First-principles data

GGA-PBEsol predicts that TiSiC2 (P3m1, no. 156) has an elastic stiffness c13 of 136.6 GPa, an elastic stiffness c33 of 187.5 GPa, an elastic stiffness c44 of 71.86 GPa, a ν_VRH of 0.311, an isotropic aggregate VP of 8.848 km/s and a polycrystalline shear wave velocity of 4.634 km/s.
GGA-PBEsol predicts that CsRbMg2Bi2 (P4mm) has an elastic stiffness c13 of 10.55 GPa, an elastic stiffness c33 of 23.29 GPa, an elastic stiffness c44 of 7.26 GPa, a ν_VRH of 0.243, an isotropic aggregate VP of 2.508 km/s and a polycrystalline shear wave velocity of 1.460 km/s.
GGA-PBEsol predicts that MoCu2 (P6/mmm, no. 191) has an elastic stiffness c13 of 123.1 GPa, an elastic stiffness c33 of 453.6 GPa, an elastic stiffness c44 of 64.19 GPa, a direction-averaged Drude plasma frequency of 5.358 eV, an intraband plasma frequency ωp (E ∥ ab) of 4.441 eV and a direction-averaged ρλ of 7.907 10⁻¹⁶ Ω m².
GGA-PBEsol predicts that BaSr2Zn (P4/mmm, no. 123) has an elastic stiffness c13 of 9.08 GPa, an elastic stiffness c33 of 25.44 GPa, an elastic stiffness c44 of 11.25 GPa, a direction-averaged Drude plasma frequency of 3.222 eV, an intraband plasma frequency ωp (E ∥ ab) of 3.209 eV and an intraband plasma energy for polarisation parallel to the c axis of 3.248 eV.
GGA-PBEsol gives Ca4GeSe5 (I4, no. 79) an elastic stiffness c13 of 15.40 GPa, an elastic stiffness c33 of 113.7 GPa, an elastic stiffness c44 of 23.64 GPa, a ν_VRH of 0.233, an isotropic aggregate VP of 4.741 km/s and a polycrystalline shear wave velocity of 2.799 km/s.
GGA-PBEsol predicts that BaAsH (R3m, no. 160) has an elastic stiffness c13 of 22.16 GPa, an elastic stiffness c33 of 42.61 GPa, an elastic stiffness c44 of 24.82 GPa, a ν_VRH of 0.270, an isotropic aggregate VP of 3.455 km/s and a polycrystalline shear wave velocity of 1.940 km/s.
GGA-PBEsol gives Zr2PdN (R-3m, no. 166) an elastic stiffness c13 of 115.7 GPa, an elastic stiffness c33 of 316.2 GPa, an elastic stiffness c44 of 49.63 GPa, a direction-averaged Drude plasma frequency of 3.822 eV, an intraband plasma frequency ωp (E ∥ ab) of 4.346 eV and a direction-averaged ρλ of 12.87 10⁻¹⁶ Ω m².
HSE predicts that CuNiGaAl (P4mm, no. 99) has an elastic stiffness c13 of 122.5 GPa, an elastic stiffness c33 of 175.2 GPa, an elastic stiffness c44 of 91.67 GPa, a ν_VRH of 0.334, an isotropic aggregate VP of 5.372 km/s and a polycrystalline shear wave velocity of 2.685 km/s.
LDA predicts that CsPbSb (R3m) has an elastic stiffness c13 of 16.93 GPa, an elastic stiffness c33 of 36.27 GPa, an elastic stiffness c44 of 14.80 GPa, a ν_VRH of 0.301, an isotropic aggregate VP of 2.490 km/s and a polycrystalline shear wave velocity of 1.328 km/s.
GGA-PBEsol gives NaLiMgTe2 (P3m1) an elastic stiffness c13 of 13.56 GPa, an elastic stiffness c33 of 34.63 GPa, an elastic stiffness c44 of 11.65 GPa, a ν_VRH of 0.277, an isotropic aggregate VP of 3.364 km/s and a polycrystalline shear wave velocity of 1.868 km/s.
GGA-PBEsol predicts that LaZr3 (P4/mmm, no. 123) has an elastic stiffness c13 of 53.71 GPa, an elastic stiffness c33 of 84.61 GPa, an elastic stiffness c44 of 40.76 GPa, a direction-averaged Drude plasma frequency of 5.348 eV, an intraband plasma energy for polarisation parallel to the c axis of 4.761 eV and a direction-averaged ρλ of 8.067 10⁻¹⁶ Ω m².
GGA-PBEsol gives Cd4MgS4Se (R3m) an elastic stiffness c13 of 41.16 GPa, an elastic stiffness c33 of 92.29 GPa, an elastic stiffness c44 of 14.79 GPa, a ν_VRH of 0.366, an isotropic aggregate VP of 4.227 km/s and a polycrystalline shear wave velocity of 1.945 km/s.
r²SCAN gives MoRh2Al (P4/mmm, no. 123) an elastic stiffness c13 of 185.0 GPa, an elastic stiffness c33 of 371.7 GPa, an elastic stiffness c44 of 172.3 GPa, a ν_VRH of 0.261, an isotropic aggregate VP of 6.711 km/s and a polycrystalline shear wave velocity of 3.815 km/s.
HSE06+D3(BJ) predicts that ThOHBr (R-3m, no. 166) has an elastic stiffness c13 of 15.44 GPa, an elastic stiffness c33 of 58.40 GPa, an elastic stiffness c44 of 15.43 GPa and a ν_VRH of 0.236.
GGA-PBEsol predicts that Ba2SeH2 (I4/mmm) has an elastic stiffness c13 of 22.64 GPa, an elastic stiffness c33 of 62.19 GPa, an elastic stiffness c44 of 14.93 GPa, a ν_VRH of 0.290, an isotropic aggregate VP of 3.517 km/s and a polycrystalline shear wave velocity of 1.911 km/s.
GGA-PBEsol gives Al2AsSb (R3m, no. 160) an elastic stiffness c13 of 33.06 GPa, an elastic stiffness c33 of 119.9 GPa, an elastic stiffness c44 of 28.99 GPa, a ν_VRH of 0.271, a hardness (Vickers, empirical estimate) of 4.962 GPa and an isotropic aggregate VP of 5.116 km/s.
HSE gives AlTlSb2 (I-42d) an elastic stiffness c13 of 34.14 GPa, an elastic stiffness c33 of 69.50 GPa, an elastic stiffness c44 of 33.37 GPa, a ν_VRH of 0.263, an isotropic aggregate VP of 3.647 km/s and a polycrystalline shear wave velocity of 2.069 km/s.
GGA-PBEsol gives RhB (P-6m2, no. 187) an elastic stiffness c13 of 195.5 GPa, an elastic stiffness c33 of 647.0 GPa, an elastic stiffness c44 of 115.4 GPa and a ν_VRH of 0.402.
GGA-PBEsol predicts that BeZn2SeTe2 (P63mc, no. 186) has an elastic stiffness c13 of 30.38 GPa, an elastic stiffness c33 of 124.3 GPa, an elastic stiffness c44 of 23.36 GPa, a ν_VRH of 0.284, an isotropic aggregate VP of 4.191 km/s and a polycrystalline shear wave velocity of 2.303 km/s.
HSE gives NbIn2 (P4/mmm, no. 123) an elastic stiffness c13 of 49.38 GPa, an elastic stiffness c33 of 244.2 GPa, an elastic stiffness c44 of 37.72 GPa, a ν_VRH of 0.359, an isotropic aggregate VP of 4.188 km/s and a polycrystalline shear wave velocity of 1.962 km/s.
GGA-PBEsol predicts that Cs2CoS2F (P-3m1, no. 164) has an elastic stiffness c13 of 33.01 GPa, an elastic stiffness c33 of 104.8 GPa, an elastic stiffness c44 of 30.21 GPa, a ν_VRH of 0.268, an isotropic aggregate VP of 4.315 km/s and a polycrystalline shear wave velocity of 2.430 km/s.
HSE gives Gd3Te2Se (P-3m1, no. 164) (remark: not the ground state) an elastic stiffness c13 of 57.43 GPa, an elastic stiffness c33 of 87.35 GPa, an elastic stiffness c44 of 56.10 GPa, a maximum local spin moment of 7.260 Bohr magnetons, a ν_VRH of 0.304 and an isotropic aggregate VP of 3.676 km/s.
GGA-PBEsol predicts that MgGeSe2 (P-3m1, no. 164) has an elastic stiffness c13 of 40.33 GPa, an elastic stiffness c33 of 121.9 GPa, an elastic stiffness c44 of 43.62 GPa, a ν_VRH of 0.260, an isotropic aggregate VP of 4.799 km/s and a polycrystalline shear wave velocity of 2.733 km/s.
GGA-PBEsol predicts that Rb2AuBr (R3m) has an elastic stiffness c13 of 9.36 GPa, an elastic stiffness c33 of 23.80 GPa, an elastic stiffness c44 of 8.84 GPa, a ν_VRH of 0.315, an isotropic aggregate VP of 2.049 km/s and a polycrystalline shear wave velocity of 1.066 km/s.
LDA gives RuIrAu2 (I-4m2, no. 119) an elastic stiffness c13 of 233.3 GPa, an elastic stiffness c33 of 358.7 GPa, an elastic stiffness c44 of 78.44 GPa, a ν_VRH of 0.386, an isotropic aggregate VP of 4.359 km/s and a polycrystalline shear wave velocity of 1.876 km/s.
GGA-PBEsol gives NiIn2 (P4/mmm, no. 123) an elastic stiffness c13 of 68.10 GPa, an elastic stiffness c33 of 170.9 GPa, an elastic stiffness c44 of 33.56 GPa, a direction-averaged Drude plasma frequency of 6.643 eV, an intraband plasma frequency ωp (E ∥ ab) of 6.619 eV and an intraband plasma energy for polarisation parallel to the c axis of 6.690 eV.
LDA gives AgAl3As2Se2 (P-4m2, no. 115) an elastic stiffness c13 of 59.09 GPa, an elastic stiffness c33 of 99.62 GPa, an elastic stiffness c44 of 31.03 GPa, a ν_VRH of 0.333, an isotropic aggregate VP of 4.894 km/s and a polycrystalline shear wave velocity of 2.449 km/s.
GGA-PBEsol predicts that AgAlTe2 (P-4m2) has an elastic stiffness c13 of 43.10 GPa, an elastic stiffness c33 of 66.64 GPa, an elastic stiffness c44 of 21.55 GPa, a ν_VRH of 0.353, an isotropic aggregate VP of 3.650 km/s and a polycrystalline shear wave velocity of 1.738 km/s.
GGA-PBEsol predicts that BeCd3Se4 (I-42m, no. 121) has an elastic stiffness c13 of 49.00 GPa, an elastic stiffness c33 of 74.17 GPa, an elastic stiffness c44 of 28.68 GPa, a ν_VRH of 0.337, an isotropic aggregate VP of 3.934 km/s and a polycrystalline shear wave velocity of 1.950 km/s.
GGA-PBEsol predicts that CsLaSe2 (R-3m, no. 166) has an elastic stiffness c13 of 22.27 GPa, an elastic stiffness c33 of 58.82 GPa, an elastic stiffness c44 of 19.98 GPa, a ν_VRH of 0.268, an isotropic aggregate VP of 3.423 km/s and a polycrystalline shear wave velocity of 1.926 km/s.
rVV10 predicts that In2ZrF6 (P-3m1, no. 164) has an elastic stiffness c13 of 13.05 GPa, an elastic stiffness c33 of 29.62 GPa, an elastic stiffness c44 of 16.44 GPa, a ν_VRH of 0.325, an isotropic aggregate VP of 2.667 km/s and a polycrystalline shear wave velocity of 1.358 km/s.
r²SCAN predicts that Nb2MoRu (P4/mmm, no. 123) has an elastic stiffness c13 of 143.8 GPa, an elastic stiffness c33 of 438.3 GPa, an elastic stiffness c44 of 82.69 GPa, a ν_VRH of 0.308, an isotropic aggregate VP of 6.250 km/s and a polycrystalline shear wave velocity of 3.292 km/s.